Formula & Space group & Case & Method & Remark & Result & lab value \\
\hline
alpha-ThSi2-type lanthanum digermanide & - & - & DFT-r2SCAN & - & lattice constant a 4.303 angstrom; c-axis length 15.62 angstrom; D_calc 6.526 g/cc; nearest-neighbor distance averaged over all atoms 2.794 angstrom; d_min(Ge–first shell) 2.541 angstrom; distance from germanium to the furthest atom in its first coordination sphere 2.554 angstrom & a = 4.321, c = 14.209 Å (α-ThSi2 type), density 7.059 g/cm³ (α-ThSi2 type, pycnometric) \\
orthorhombic NaLi2Se9 & Imm2 & - & DFT-r2SCAN & - & lattice constant a 7.243 angstrom; cell length b 10.77 angstrom; c-axis length 7.579 angstrom; D_calc 4.201 g/cc; nearest-neighbor distance averaged over all atoms 2.449 angstrom; mean nearest-neighbor distance d_NN(Se) 2.298 angstrom & - \\
ReB2 & R-3m & +1.6% biaxial strain in the (10-10) plane & DFT-r2SCAN & - & lattice constant a 2.956 angstrom; c-axis length 21.32 angstrom; D_calc 12.68 g/cc; nearest-neighbor distance averaged over all atoms 1.918 angstrom; d_min(Re–first shell) 2.184 angstrom; distance from rhenium to the furthest atom in its first coordination sphere 2.538 angstrom & unstrained ReB2 (P63/mmc): density 12.7 g/cm³ \\
cubic cadmium(II) selenide (CdSe) & Fm-3m & pressure: 0.5 GPa & DFT-r2SCAN & - & lattice constant a 5.678 angstrom; D_calc 6.946 g/cc; nearest-neighbor distance averaged over all atoms 2.839 angstrom; d_min(Se–first shell) 2.839 angstrom; distance from selenium to the furthest atom in its first coordination sphere 2.839 angstrom; ΔV/V_0 -0.711 % & CdSe (P63mc) at ambient pressure: density 5.66 g/cm³ \\
tetragonal Ca2As & I4/mmm & - & DFT-r2SCAN & - & lattice constant a 4.553 angstrom; c-axis length 15.79 angstrom; D_calc 3.147 g/cc; nearest-neighbor distance averaged over all atoms 3.002 angstrom; mean nearest-neighbor distance d_NN(Ca) 3.029 angstrom & a = 4.63, c = 15.56 Å (tetragonal) \\
tetragonal YScSn & P4/nmm & - & DFT-r2SCAN & - & lattice constant a 4.416 angstrom; c-axis length 8.153 angstrom; D_calc 5.275 g/cc; nearest-neighbor distance averaged over all atoms 3.114 angstrom & - \\
rhombohedral CdScAsSe & R3m & - & DFT-r2SCAN & - & lattice constant a 4.327 angstrom; c-axis length 21.11 angstrom; D_calc 4.530 g/cc; nearest-neighbor distance averaged over all atoms 2.606 angstrom; average nearest-neighbor distance around Se (CN = 4) 2.679 angstrom & - \\
trigonal ZnHfN2 & P3m1 & pressure: 20 GPa & DFT-r2SCAN & - & lattice constant a 3.155 angstrom; c-axis length 5.126 angstrom; D_calc 10.21 g/cc; nearest-neighbor distance averaged over all atoms 1.967 angstrom; d_min(Zn–first shell) 1.871 angstrom; distance from zinc to the furthest atom in its first coordination sphere 2.065 angstrom & - \\
trigonal TaSi2C3 & P3m1 & +2% uniaxial deformation along [0001] & DFT-r2SCAN & - & lattice constant a 3.153 angstrom; c-axis length 8.212 angstrom; D_calc 6.414 g/cc; nearest-neighbor distance averaged over all atoms 1.939 angstrom; d_min(C–first shell) 1.910 angstrom; distance from carbon to the furthest atom in its first coordination sphere 2.200 angstrom & - \\
trigonal Pb3GeSn2 & P3m1 & - & DFT-r2SCAN & - & lattice constant a 4.676 angstrom; c-axis length 11.55 angstrom; D_calc 7.074 g/cc; nearest-neighbor distance averaged over all atoms 2.806 angstrom & - \\
cubic Mn3Co & Pm-3m & - & DFT-PBEsol & doubtful & lattice constant a 3.440 angstrom; D_calc 9.125 g/cc; nearest-neighbor distance averaged over all atoms 2.433 angstrom; average nearest-neighbor distance around Co (CN = 12) 2.433 angstrom & - \\
wurtzite boron monoarsenide & P63mc & -1.5% uniaxial deformation along [0001] & DFT-r2SCAN & - & lattice constant a 3.371 angstrom; c-axis length 5.495 angstrom; D_calc 5.267 g/cc; nearest-neighbor distance averaged over all atoms 2.063 angstrom; d_min(As–first shell) 2.063 angstrom; distance from arsenic to the furthest atom in its first coordination sphere 2.063 angstrom & unstrained BAs (F-43m): density 5.22 g/cm³ \\
orthorhombic CaLaNi2Si4 & Amm2 & - & DFT-r2SCAN & - & lattice constant a 4.009 angstrom; cell length b 4.158 angstrom; c-axis length 16.69 angstrom; D_calc 4.880 g/cc; nearest-neighbor distance averaged over all atoms 2.513 angstrom; d_min(Si–first shell) 2.288 angstrom & - \\
rhombohedral MoSTe & R3m & ε_biax = +2% in the (0001) plane & r2SCAN+D3(BJ) & - & lattice constant a 3.417 angstrom; c-axis length 19.27 angstrom; D_calc 6.534 g/cc; nearest-neighbor distance averaged over all atoms 2.534 angstrom; d_min(Mo–first shell) 2.442 angstrom; distance from molybdenum to the furthest atom in its first coordination sphere 2.718 angstrom & - \\
orthorhombic ordered BaSe0.8Te0.2 & Immm & - & DFT-r2SCAN & - & lattice constant a 4.752 angstrom; cell length b 6.749 angstrom; c-axis length 23.81 angstrom; D_calc 4.916 g/cc; nearest-neighbor distance averaged over all atoms 3.326 angstrom & - \\
KLi2F3 & Immm & +1.6% biaxial strain in the (010) plane & DFT-HSE06 & - & lattice constant a 3.529 angstrom; cell length b 3.993 angstrom; c-axis length 10.08 angstrom; D_calc 2.572 g/cc; nearest-neighbor distance averaged over all atoms 2.062 angstrom; d_min(K–first shell) 2.665 angstrom & - \\